Simulation summary

We ran HSE06 on tetragonal HfAu (P4/nmm, No. 129) and found that its density of electronic states g(E) within roughly 0.2 eV on either side of the Fermi level is 0.389 states/eV per atom and its average band velocity magnitude at EF is 5.681 10⁵ m/s.

We ran AM05 on trigonal TaRu4CN4 (P3m1, No. 156) (lattice parameters set to TaMo4CN4 values) and found that its density of electronic states g(E) within roughly 0.2 eV on either side of the Fermi level is 0.798 states/eV per atom.

We ran TM on tetragonal PdAuAgIn (I-4m2, No. 119) and found that its density of electronic states g(E) within roughly 0.2 eV on either side of the Fermi level is 0.377 states/eV per atom and its average band velocity magnitude at EF is 9.195 10⁵ m/s.

We ran PBEsol on rhombohedral AlB3As4 (R3m, No. 160) and found that its density of electronic states g(E) within roughly 0.2 eV on either side of the Fermi level is 0.086 states/eV per atom.

We ran AM05 on tetragonal ordered YTiGe0.5Si0.5 (P4mm, No. 99) and found that its density of electronic states g(E) within roughly 0.2 eV on either side of the Fermi level is 1.059 states/eV per atom.

When trigonal ZrReS2Te2 (P3m1, No. 156) is calculated with rVV10, the density of electronic states g(E) within roughly 0.2 eV on either side of the Fermi level is 0.670 states/eV per atom, the G_Hill is 11.62 GPa, the E_VRH is 31.96 GPa, the single-crystal elastic constant C11 is 88.06 GPa, the single-crystal elastic constant C12 is 67.95 GPa and the single-crystal elastic constant C13 is 16.64 GPa.

We ran HSE06 on BaAgZnIn (R3m) and found that its density of electronic states g(E) within roughly 0.2 eV on either side of the Fermi level is 0.669 states/eV per atom and its average band velocity magnitude at EF is 4.294 10⁵ m/s.

When orthorhombic Pd3Sn (Pmmn, No. 59) (lattice parameters set to Ag3Sn values) is calculated with LDA, the density of electronic states g(E) within roughly 0.2 eV on either side of the Fermi level is 0.455 states/eV per atom.

We ran TM on cubic Ru2Si (Fm-3m, No. 225) and found that its density of electronic states g(E) within roughly 0.2 eV on either side of the Fermi level is 1.116 states/eV per atom and its average band velocity magnitude at EF is 4.888 10⁵ m/s.

We ran PBEsol on TaVNi6 (Cmmm) (+1% uniaxial strain along [100]) and found that its density of electronic states g(E) within roughly 0.2 eV on either side of the Fermi level is 0.557 states/eV per atom, its elastic strain energy is 1.070 meV per atom and its uniaxial stress (+ tensile, − compressive) is 3.071 GPa.

When trigonal YTi2N3 (P-3m1, No. 164) is calculated with vdW-DF2, the density of electronic states g(E) within roughly 0.2 eV on either side of the Fermi level is 0.386 states/eV per atom, the G_Hill is 131.6 GPa, the E_VRH is 323.5 GPa, the single-crystal elastic constant C11 is 353.1 GPa, the single-crystal elastic constant C12 is 100.0 GPa and the single-crystal elastic constant C13 is 125.3 GPa.

When tetragonal Nb3Sc2Zn (P4/mmm, No. 123) (lattice parameters set to Zr3Sc2Zn values) is calculated with r²SCAN, the density of electronic states g(E) within roughly 0.2 eV on either side of the Fermi level is 1.023 states/eV per atom.